{"compound": "amorphous Ga-Zn oxide (Ga:Zn = 5:1)", "system": "Ga atom (neighbours O at 1.87, 1.87 and 1.95 Å; H at 1.57 Å; nearest metal Ga at 3.01 Å; 1.57 Å from the defect) at an O vacancy holding two H (charge +2; as one H on metal and a hydroxyl; the missing O was bonded to 2 Ga and 1 Zn; nearest metals Ga at 1.8 Å, Ga at 2.1 Å, Zn at 2.5 Å, Ga at 2.9 Å and Ga at 3.1 Å)", "method": "HSE06 ΔSCF on r2SCAN geometries", "remark": "not checked against measurements; a learned potential made the glass; without the cell's charged background, about 0.2 eV higher per unit of positive charge", "Ga 2p XPS binding energy shift vs. the mean over Ga atoms in the defect-free film [eV]": 0.53}